DFT results

We ran r2SCAN+D3(BJ) on PtSnS2Se2 in Pm (at 6 GPa) (remark: without LO-TO splitting) and found that its maximum zone-center phonon frequency (no LO-TO splitting) is 342 1/cm.